| Formula | Symmetry | Functional | Remark | E<sub>f</sub> [eV atom⁻¹] |
|---|---|---|---|---|
| Ga<sub>3</sub>P<sub>2</sub>Sb | P3m1 | rSCAN | doubtful: it includes the strain energy of another functional's geometry | -0.34 |